Computed values

formula; symmetry; functional; ΔEf [eV/atom]
magnesium silicon nitride; R-3m, rhombohedral; DFT-PBEsol; -1.06